Q: What does r2SCAN give for a substitutional cobalt impurity at the chromium site (Co_Cr) in tetragonal CrGaAl2 (I4/mmm) (on 1 of 8 sublattice sites)?
A: The unit cell dimension a is 3.793 Å, the c-axis length is 8.050 Å, the mean distance between the dopant and its 12 nearest neighbours is 2.725 Å and the volume change per atom is -1.020 %.

Task: estimate the r2SCAN result for tetragonal Mg6InSn (P4/mmm) (remark: doubtful).
Answer: average DOS within approximately ±0.4 eV of the Fermi level 0.423 states/eV per atom

Q: What does PBEsol+DMFT give for monoclinic Fe2Pd8Sb (C2/m)?
A: The largest long-lived d-shell local moment in the paramagnetic state is 2.995 Bohr magnetons and the max. d-shell μ_inst is 3.096 Bohr magnetons.

Q: What does MS0 give for a film, in (0001) orientation, of Pt2Cu (around 13 angstroms thick, outermost platinum swapped out for nickel)?
A: The near-EF spin polarization is -26.69 % and the largest atomic spin magnetic moment is 0.984 Bohr magnetons.

Q: What does HSE06 give for tetragonal LiAgAl2S4 (I-4)?
A: The unit cell dimension a is 5.659 Å and the c-axis length is 10.29 Å.

Q: What does SevenNet-0 (machine-learned potential) give for the (100) surface plane of tetragonal Sc4Ru3Co (I4/mmm) (8.9 Å thin film)?
A: The E_surf is 1.65 J m-2.

Q: What does r2SCAN give for the (110) surface plane of L21 ScPt2In (11.5 Å thin film)?
A: The calculated band gap is 0.00 eV.

Q: What does HSE06 give for an atomically thin sheet of tetragonal MnCoTe2 (P-4m2) (N = 2 layers) (remark: doubtful)?
A: The electron work function is 5.14 eV.

Q: What does HSE06 give for neutral interstitial hydrogen (H_i) in rhombohedral GeCr2VSe6 (R3) (40-atom supercell, elemental reference states) (remark: doubtful: it includes the strain energy of another functional's geometry)?
A: The formation energy is 0.99 eV.

Task: estimate the r2SCAN result for the (110) surface plane of tetragonal Fe2Co (I4/mmm) (5.9 Å thin film).
Answer: E_surf 2.72 J m-2

Task: estimate the r2SCAN result for monoclinic Zr3Cu4Si4 (C2/m).
Answer: unit cell dimension a 7.481 Å, b-axis length 13.06 Å and c-axis length 3.929 Å

Task: estimate the r2SCAN result for Mo substituting for Ti in TiRu2NiAl2 (P4mm) (1 in 4).
Answer: ΔE_sub 1.98 eV

Q: What does HSE12 give for a neutral lithium vacancy defect (Vac_Li) (site 4 of 4) in monoclinic Li4NbFe3O12 (P2) (periodic cell with 40 atoms) (remark: not the ground state)?
A: The calculated widest band gap in the vicinity of the Fermi level is 1.117 eV, the calculated highest occupied to lowest unoccupied eigenvalue gap is 1.117 eV, the net spin magnetisation per cell is 19 Bohr magnetons and the largest atomic spin magnetic moment is 2.901 Bohr magnetons.

Task: estimate the r²SCAN+SOC result for a substitutional zirconium impurity at the tungsten site (Zr_W) in hexagonal WRh3 (P6_3/mmc) (on 1 of 6 sublattice sites) (remark: doubtful: the average over energy may be far from the value at the Fermi level itself, and can even change the other way).
Answer: average DOS within approximately ±0.4 eV of the Fermi level 0.658 states/eV per atom

Task: estimate the LDA result for monoclinic Pd5Ag2 (C2/c).
Answer: average DOS within approximately ±0.4 eV of the Fermi level 1.368 states/eV per atom

Task: estimate the PET-MAD-S 1.6+D3(BJ) (machine-learned potential) result for triclinic Cu3AgCd2Ge2Se4Te4 (P1).
Answer: transverse sound velocity vt of the polycrystalline aggregate 1.773 km s⁻¹ and θD from elastic constants 200.0 K